Simulation summary

| Formula | Case | Method | Remark | Energy change from the bare film (per 3 O replaced by 2 N, taking up NH3 and giving off H2O, negative if favorable) [eV] |
|---|---|---|---|---|
| a free-standing (101) film of 8 cation layers cut from polar orthorhombic (Pca21) ZrO2 | polar axis c, with 1 × (3 O replaced by 2 N) on each face per 37 Å² cell, faces named by its polarization as cut | r2SCAN on r2SCAN+rVV10 geometries | not checked against measurements; the film left that phase as it relaxed, and what it became depends on the search; the bare film is only metastable | 3.923 |